Crystal & Symmetry & Case & Functional & Remark & Result \\
\hline
zinc-blende gallium phosphide & - & nearest-neighbor O_P–Mg_Ga pair, charge -1, spin 1/2, about Cs symmetry, nucleus: P with 4 Ga at 2.36 to 2.38 Å, 2.38 Å from the atom with the most spin & r2SCAN on HSE06 geometries & the isotropic part lacks core polarization & isotropic ³¹P hyperfine coupling constant 62.5 MHz; axial hyperfine parameter b of phosphorus-31 (with A∥ = a + 2b) 11.2 MHz \\
borosilicate glass with four B to 15 Si (modelled as Si30B8O72) & - & reaction B-O + H2 → B-H + H-O of one molecule with one B-O bond, at one 1.36 Å bond picked as typical, with the attacked B bonded to 3 O, and the leaving O to 1 B and 1 Si at an angle of 125° to the bond, with the molecule beside it, before it reacts & r2SCAN+rVV10 & the glass is a bond-switching model & interatomic distance from the attacked B center to the leaving-group O 1.36 angstrom; interatomic distance from the attacked B center to the attacking H of the reacting molecule 3.74 angstrom; interatomic distance between the reacting molecule's attacking H and the migrating H 0.75 angstrom; distance between the leaving-group oxygen and the transferring hydrogen 3.41 angstrom \\
low quartz (silica) & - & nearest-neighbor V_O–V_O pair, spin state with total moment 1 μB for defect charge +1 and 0 μB for defect charge 0, metastable form of the defect at charge +1 & HSE06 hybrid DFT & one charge is never the lowest (negative U); such values missed their lab check & PL band width W(0 K) for electron capture by the +1 state 0.85 eV \\
transition state of the gas-phase protolysis MoH2(EtCp)2 + HCOOH → MoH(EtCp)2(HCOO) + H2 & - & singlet reaction channel & ωB97X-D3(BJ) & - & hydrogen–hydrogen separation in the developing bond 0.78 angstrom; H-H Mayer bond order (forming bond) 0.80 \\
interstitial oxygen near the interface between amorphous ZrO2 and the underlying amorphous Al2O3 & - & distance to interface 1 = 4.9 Å, in a-Al2O3, local coordination 2 Al + 1 O at q = +2, 4 Al at q = -2 & HISS & one site in one model; a metastable level in HSE06; includes a wider rearrangement of the stack; not converged with the cell's size; the same calculation in HSE06 missed its lab check & (0/-1) charge transition level above the a-ZrO2 VBM 2.87 eV; (-1/-2) charge transition level above the a-ZrO2 VBM 2.10 eV \\
pristine Rh(111) & - & Cu atom (in C5H7CuO2; bonded to 2 O, and to 3 Rh of the surface) of the adsorbed product of the step Cu(acac)2 → Cu(acac)* + acac*, adsorbate coverage of 1.01 per nm² & PBEsol ΔSCF on r2SCAN+rVV10 geometries & its lab check passed, but had no case like this; its calibration, in a metal, may not carry over; the product may have lower forms; less sure for a transition metal in a compound & Cu 2p3/2 binding energy (referenced to the Fermi level, calibrated to one measured line) 931.60 eV \\
the reaction Ru(chd)(CO)3(g) + O3(g) → Ru(s) + C6H6(g) + 3 CO2(g) + H2(g) & - & chd: 1,3-cyclohexadiene & rev-vdW-DF2 & this method missed its lab check, putting depositions too far uphill & reaction energy (electronic) -8.29 eV; reaction Gibbs energy at 200 °C with all gaseous species at partial pressures of 1 bar -10.14 eV; reaction Gibbs energy at 300 °C with all gaseous species at partial pressures of 1 bar -10.50 eV; reaction Gibbs energy at 400 °C with all gaseous species at partial pressures of 1 bar -10.84 eV \\
a Ga vacancy near the interface of Al2SiO5 on GaN(0001) & - & 1.5 Å into the GaN from interface 2, the N face, (000-1), of GaN against Al2SiO5, at a site bonded to 4 N & HSE06 hybrid DFT & one site in one model; the defect moves or rebonds away from this site; includes a wider rearrangement of the stack; not converged with the cell's size; this method missed its lab check & (+3/+2) charge transition level above the a-Al2SiO5 VBM 2.32 eV; depth of the (+3/+2) defect level below the conduction band edge of amorphous Al2SiO5 3.40 eV \\
reaction MoH2Cp2* → MoH2(Cp)* + (Cp)* on Si-terminated Mo5Si3(110) & - & - & optB88-vdW//rev-vdW-DF2 & this method puts whole depositions too far uphill & energy change of the surface reaction, each species adsorbed on its own -1.34 eV \\
diffusion of the interstitial F along the coincidence interface of RuAl(110) with Ti-terminated TiN(111) & - & 13:21 lattice match, 11.3° rotation, strains of 1.7% and -1.2% in TiN & RPBE & the same calculation in r2SCAN missed its lab check; an idealized interface & point-defect segregation energy from bulk RuAl (negative if exothermic) -2.95 eV \\
free-standing defect-free H-phase WSe2 monolayer with one Ta adatom, at 2% biaxial tensile strain & - & - & rev-vdW-DF2 on r2SCAN+rVV10 geometries & not checked against measurements; the top is a crossing of two electronic states; a trap on the path costs more to leave; assumes that the spin changes freely & through-plane migration barrier across the sheet from the landing site 0.22 eV \\
SiH2Cl–H bond-breaking step SiH3Cl* → SiH2Cl* + H* on Si-terminated t-WSi2(112) with 4.0 N(CH3)2 nm⁻² preadsorbed & - & 1.24 nm² of surface per periodic cell & harmonic transition-state theory on RPBE//rev-vdW-DF2 & the reactant is unbound in this method, so this means little & log10(kf/s⁻¹) at 200 °C -1.5; log10(kf/s⁻¹) at 300 °C 0.7; log10(kf/s⁻¹) at 400 °C 2.3 \\
first intermediate in the aqueous cleavage of the Si-Si bond of SiF3-SiH3 (a cluster model of silicon) by OH⁻ with N(CH3)4⁺ & - & 3 further explicit waters, etchant at 1 mol/L, its parts already together, associative path; at this point: adduct & ωB97M-V/SMD//B3LYP-D4 & - & Wiberg bond index (WBI) for the Si-Si bond to the departing group 0.87; IAO-derived charge of the silicon center 1.65 e; partial charge on the leaving silicon from intrinsic atomic orbital analysis 0.24 e; Si-O Wiberg bond order (new bond) 0.70 \\
IGZO & P2/m & nearest-neighbor V_Ga–Sn_Ga pair, cation-ordered cell, M = 2 μB at charge 0, M = 1 μB at charge -1 & DD-r2SCAN + one-dimensional multiphonon theory with HSE06 coupling & one charge is never the lowest (negative U); the spin is unsure; from an extrapolated curve; other routes probably dominate; such values missed their lab check badly, and real capture can be far faster & direct MPE hole capture cross section at room temperature (initial charge -1) 2.7e-16 cm² \\
wurtzite aluminum nitride & - & C_N center, charge +4, Cs symmetry, local vibrational mode: the only one, mainly a stretch of N-C & PBEsol at r2SCAN's lattice & - & harmonic vibrational frequency 1409 1/cm \\
CdF2(111) & - & reaction Cd(OCH3)2* → Cd vacancy + Cd(OCH3)2(g) at a top Cd atom (originally bonded to 7 F), 1.50 nm² cell & RPBE//r2SCAN+rVV10 & not checked against measurements; a state may be metastable & energy change on desorption of the etch product 2.37 eV \\
bare zinc-blende ZnS(110) & - & O atom (bonded to S and Zn of the surface; O-surface S 1.65 Å, O-surface Zn 1.99 Å) of reacted O3 (split into 3 × O (on S and Zn)), adsorbate coverage of 0.82 per nm² & r2SCAN on r2SCAN+rVV10 geometries & other products may be lower & Bader charge on O in the ground state -1.28 e; O Bader charge (core-hole state, incl. hole charge) -0.78 e; Bader electrons gained by the adsorbate upon core-hole creation (overestimates the charge transfer) 0.35 \\
second transition state in the aqueous cleavage of the Si-C bond of Si(OH)2F-CH2SiH3 (a cluster model of SiC or SiCO) by F⁻ with NH4⁺ & - & 3 further explicit waters, etchant at 1 mol/L, its parts already together, associative path; at this point: Si-C breaks and H transfer & B3LYP-D4/C-PCM & - & distance between the central Si and the leaving C 2.766 angstrom; imaginary frequency magnitude 433 1/cm \\
tungsten carbide & P-6m2 & Cl trapped at a vacancy of W, Cl coordinated by 5 W and 5 C, host C displaced from the lattice sites & r2SCAN meta-GGA & - & minimum Cl-W distance 2.27 angstrom; minimum Cl-C distance 2.79 angstrom; off-center displacement of Cl from the vacancy at the nearest ideal C site 0.30 angstrom; shortest Cl–V_W distance 1.9 angstrom \\
V_O + N near the interface of a-Al2O3 on a-InGaZnO4 & - & 6.6 Å into the a-InGaZnO4 from interface 2 & HISS & one site in one model; a lower structure may be missing; includes a wider rearrangement of the stack; an unsure charge correction; its depth differs with its charge; not checked against measurements & N binding energy at fixed charge state q = +2 (free-atom reference, positive = bound) 1.47 eV \\
amorphous In2O3 & - & In atom (neighbours O at 2.10, 2.19, 2.20 and 2.39 Å; H at 1.75 Å; nearest metal In at 3.41 Å; 1.75 Å from the defect) at an O vacancy with one H 2.8 Å away (charge -1; as H on metal; the missing O was bonded to 4 In; the metals nearest to the vacant site are In at 1.8 Å, In at 2.1 Å, In at 2.1 Å, In at 2.6 Å and In at 3.7 Å) & LAK on r2SCAN geometries & such values missed their lab check, which had only other elements; a learned potential made the glass; it may ionize in a larger cell; metals trap two of the electrons, and in HSE06 such forms are almost never as stable as charge +1; the sign means little, as η is near 1 & nuclear quadrupole interaction constant C_Q(¹¹⁵In) -437 MHz; asymmetry parameter of the nuclear quadrupole interaction 0.91 \\
magnesium oxide & Fm-3m & nearest-neighbor N_O–B_Mg pair, charge -2, C4v symmetry, local vibrational mode: the only one, mainly a stretch of B-N & r2SCAN meta-GGA & its lab check passed, but had no case like this & harmonic vibrational frequency 1430 1/cm; harmonic wavenumber after ¹⁴N → ¹⁵N isotopic substitution at the defect N atom 1405 1/cm; harmonic LVM frequency for ¹⁰B instead of ¹¹B at the defect B site 1463 1/cm \\
alpha-Al2O3 & R-3c & Ga on Al's site next to interstitial O, in its lowest form at each charge & r2SCAN meta-GGA & not checked against measurements & Ω_rel at q = 0 10.7 Å^3; slope of the defect formation energy versus biaxial strain in the (001) plane (tensile positive) for charge state 0 -315 meV/%; strain derivative of the defect formation energy for uniaxial stress along [100] (tensile strain positive), charge state 0, minimum over defect orientations -144 meV/%; maximum ∂E_form/∂ε over orientations, uniaxial tension along [100] with lateral relaxation, charge state 0 -71 meV/% \\
breaking of the silicon-silicon bond in SiH(SiH3)2-SiH3 (a molecular model of silicon) by the OH⁻ ion in water & - & 4 additional explicit water molecules, 1 M etchant, associative mechanism & ωB97M-V/SMD//B3LYP-D4 & this method missed its lab check; the change with temperature is unreliable & Gibbs free energy barrier at 80 °C (largest rise from the reactants or any preceding minimum) 66.5 kJ/mol; per-bond log10 TST rate (rate in s⁻¹) for 1 M etchant at T = 80 °C 3.0 \\
CH3CCH on Al-terminated ZrAl3(110) with the ZrAl₃-type (D0₂₃) structure & - & - & RPBE//rev-vdW-DF2 & the same calculation in rev-vdW-DF2 missed its lab check & binding energy to the surface (negative if bound) -1.50 eV; formation energy (reference species: CH4(g), H2(g)) 3.47 eV \\
Ag at the Mo(110)/TiN(001) coincidence interface & - & one solute per 0.84 nm² of interface, lattice-matched at 12:10 surface cells with a 26.2° twist, mismatch strain of -1.9% and -4.1% taken up by TiN & GGA-PBEsol & the same calculation in r2SCAN missed its lab check; an idealized interface, with no sites tried inside the TiN; the fracture surfaces are metastable & Δ(2γ_int) per solute atom in the Rice-Wang model, solute on the TiN fracture surface (negative = embrittling) 1.01 eV \\
rutile (titanium dioxide) & - & Co_Ti center, charge -2, spin 3/2, about D2h symmetry & r2SCAN on HSE06 geometries & - & integrated spin density summed over all Co sites 2.64 electrons; integrated spin density summed over all O sites 0.26 electrons; integrated spin density summed over all Ti sites 0.10 electrons \\
4H-silicon carbide & P63mc & nearest-neighbor Si_C–As_Si pair, most favourable atomic arrangement for each defect charge & r2SCAN meta-GGA & not checked against measurements & lowest diagonal component of the elastic dipole tensor in its principal axes, for charge state -1 and a Fermi level at the valence band edge (positive if it swells the crystal) 17.6 eV; intermediate principal double-force moment of the defect (elastic dipole, positive = expansive), charge -1, Fermi level at the top of the valence band 31.2 eV; P1 in the -1 charge state for EF = Ev (elastic dipole principal values ordered P1 ≥ P2 ≥ P3, positive for dilatation of the crystal) 39.2 eV \\
A-type lanthanum oxide & - & nearest-neighbor H_i–Zr_La pair, charge 0, C1 but nearly Cs symmetry, atom: the defect's H, with 6 La and 6 O as neighbours & r2SCAN meta-GGA & the structure may be metastable in r2SCAN & on-site force constant along the stiffest axis (all other atoms fixed) 4.15 eV/Å²; intermediate principal value of the onsite force-constant tensor Φii (all other atoms clamped) 3.05 eV/Å²; self-force constant along the softest principal axis with the rest of the lattice frozen 2.28 eV/Å²; EZP(H) − EZP(D) in the harmonic approximation 49 meV \\
anatase TiO2 with 1 Al for Ti and 1 V for Ti in 16 formula units & - & lowest arrangement found, stress-free, space group Pm, the ideal anatase cell's axes a ≤ b & r2SCAN+rVV10 & not checked against measurements; includes local shifts around the defects & average a-axis polar displacement of titanium atoms 0.000 angstrom; avg. Ti polar shift ∥ b 0.006 angstrom; average polar shift of Ti in the c direction 0.001 angstrom \\
H2O attack on the Si–Si bond of the silicon model cluster SiF3–SiF3 in aqueous solution & - & in neat water with 3 additional explicit waters, associative route & LC-ωPBE-D3(BJ)/SMD//B3LYP-D4 & this method missed its lab check; the change with temperature is unreliable & log10 k (Eyring, per bond, k in s⁻¹, 80 °C, pure water) 2.3; log10 k (Eyring, per bond, k in s⁻¹, 160 °C, pure water) 4.3 \\
polar orthorhombic (space group No. 29) HfO2 co-substituted with Y (12.5% of cation sites) and Ge (6.25% of cation sites) plus compensating O-site vacancies (3.12% of O sites) & - & unstressed, one Hf26Y4Ge2O62 special quasi-random structure, single-domain, long axis labelled 1, positive 3 along the polarization relative to the fluorite parent phase & r2SCAN+rVV10 & not checked against measurements & piezoelectric tensor component e31 -0.85 C m⁻²; piezoelectric tensor component e32 -0.96 C m⁻²; piezoelectric tensor component e15 0.09 C m⁻²; piezoelectric tensor component e24 0.68 C m⁻² \\